Simulation summary

With DFT-r2SCAN, we obtain for Cl4 Cs2 F2 Se1 (I4/mmm, tetragonal) (+1.5% uniaxial strain along [110]) an E(ε) − E(0) of 0.263 meV per atom and a stress along the uniaxial loading direction (positive for tension) of 0.195 GPa. Calculations on ordered Ga0.6Al0.4As0.2Sb0.8 (Imm2, orthorhombic) (-1.5% uniaxial strain along [010]) with DFT-HSE06 yield a longest As bond length in the first coordination shell of 2.523 angstrom and a mean strain normal to the load axis of 0.344 %.